GeSbH4Cl3 in P1, #1 was studied in r2SCAN+D4, where its crystallographic density D_x equals 2.95 g cm⁻³ and its energy relative to competing phases equals 137 meV per atom.
the strontium lanthanum chromium oxide SrLaCrO4 in I4mm, #107 was studied in PBE, where its magnetic moment per atom equals 0.00 μ_B/atom.
Within PBE, the gadolinium cobalt aluminum oxide Gd2CoAlO6 in P2_1/c, #14 is found to have a magnetic moment per atom of 0.00 μ_B/atom.
YbIr in Pm-3m was studied in PBE, where its magnetic moment per atom equals 0.26 μ_B/atom.